First-principles data

With DFT-r2SCAN, we obtain for the (100) facet of orthorhombic ordered Hf0.5Zr0.5O2 [Cmmm] (10.2 Å thick film) a surface energy of 1.32 J m-2. With DFT-PBE, we obtain for the neutral point defect V_In in tetragonal Ga2InN3 [I-4m2] (supercell size: 30 atoms) a theoretical max. energy gap near EF of 0.229 eV and a theoretical occupied-unoccupied gap of 0.148 eV. Calculations on InAl2AsSb2 [I-4m2] with DFT (LDA) yield a theoretical max. energy gap near EF of 0.374 eV and a theoretical occupied-unoccupied gap of 0.374 eV. Calculations on zinc-blende AlP [F-43m] with PBEsol+D3 yield a volume of 20.4 Å3/atom.